First-principles data

Compound	System	Functional	Remark	Segregation energy from the film's middle (negative if favorable) [eV per Al]
a free-standing (111) film of 6 cation layers cut from monoclinic (P21/c) HfO2	bare, doped with 1 Al for Hf and 1 interstitial H per 49 Å² cell, dopants in the outermost cation layer	PBEsol on r2SCAN+rVV10 geometries	the same calculation in r2SCAN+rVV10 missed its lab check	-0.996
m-ZrO2 (111) slab in vacuum (P21/c, 6 cation layers)	bare, doped with 2 Al for Zr and 1 O vacancy per 49 Å² cell, dopants in the outermost cation layer	one-shot HSE06 on r2SCAN+rVV10 orbitals and geometries	the same calculation in r2SCAN+rVV10 missed its lab check	-0.887